Formula	Symmetry	System	Theory	Remark	E − E(Cm order, 58% unlike pairs) [meV/atom]
NaLi3PtO4	P1	-	DFT (PBEsol)	-	77.44
HgZnSe2	Cm	Cm ordered phase, 54% dissimilar pairs	MS1	doubtful: it includes the strain energy of another functional's geometry	8.631
Zn3Hg5Se4Te4	Cm	P1 ordered phase, 58% dissimilar pairs	DFT (r2SCAN)	-	-0.013